Calculated properties

| Crystal | Symmetry | Case | Method | Remark | Result |
|---|---|---|---|---|---|
| Ba2OBr2 | Ibam | - | vdW-DF-cx | - | enthalpy of formation -2.86 eV atom⁻¹ |
| In3Cu5O4 | C2/m | at 5 GPa | DFT (PBE) | doubtful | unit cell dimension c 7.309 angstrom |
| Na2LiS3 | Amm2, no. 38 | -2% isotropic strain within the (001) plane | DFT (PBEsol) | - | V/N 19.5 Å3/atom |
| NaLiCl2 | P4/mmm | - | PET-OMat-S (machine-learned potential) | - | enthalpy of formation -1.92 eV atom⁻¹ |